Computed values

Q: What does r²SCAN give for V on Zn's site in wurtzite ZnO (P63mc) (charge +1, 2 unpaired electrons)?
A: The on-site force constant of V (softest direction) is 17.4 eV/Å², the on-site force constant of V (intermediate direction) is 20.3 eV/Å² and the on-site force constant of V (stiffest direction) is 20.3 eV/Å².